First-principles data

With SevenNet-0 (machine-learned potential), we obtain for Hf$_{2}$CSn MAX phase (P6$_{3}$/mmc, hexagonal) a min. optical phonon freq. at Γ (imag. as negative) of 36.29 cm-1.
With r2SCAN, we obtain for YMnCo4 (F-43m) a min. optical phonon freq. at Γ (imag. as negative) of 140.2 cm-1.
Calculations on Ba3Sr3S2Se4 (C2) with PBEsol yield a min. optical phonon freq. at Γ (imag. as negative) of 73.80 cm-1, a mean electronic dielectric constant ε$_{∞}$ of 5.311 and a static refractive index n(0) averaged over directions of 2.304.
Calculations on CsIO3 (Pmn21) with PBEsol+D3(BJ) yield a min. optical phonon freq. at Γ (imag. as negative) of 58.81 cm-1.
With r2SCAN, we obtain for rhombohedral tricalcium silicate a min. optical phonon freq. at Γ (imag. as negative) of 68.11 cm-1, a mean electronic dielectric constant ε$_{∞}$ of 3.037, a static refractive index n(0) averaged over directions of 1.743 and a n$_{e}$ − n$_{o}$ of 0.002. As measured, it has a refractive index of 1.716 (hexagonal, at 589 nm, along c) and a size of the birefringence of 0.006 (hatrurite, at 589 nm, approximate value, natural mineral).
With PET-OMat-S (machine-learned potential), we obtain for Zr$_{5}$Ir (Cmmm, orthorhombic) a min. optical phonon freq. at Γ (imag. as negative) of 76.96 cm-1.
With HSE06+D3, we obtain for nitrogen (N) (P6$_{3}$/mmc, hexagonal) (uniaxially strained by +1.5% along [11-20]) a min. optical phonon freq. at Γ (imag. as negative) of -42.98 cm-1.
Calculations on Mg$_{3}$ZnGe$_{2}$O$_{8}$ (R-3m, rhombohedral) with PBEsol yield a min. optical phonon freq. at Γ (imag. as negative) of 138.9 cm-1, a mean electronic dielectric constant ε$_{∞}$ of 3.746, a mean κ$_{lat}$ (T = 300 K) of 16.86 W/mK, a lattice thermal conductivity perpendicular to the c axis at 300 K of 17.15 W/mK, a κ$_{ph}$ ∥ c at 300 K of 16.29 W/mK and an average κ$_{L}$ at 300 K (isotopically pure) of 17.34 W/mK.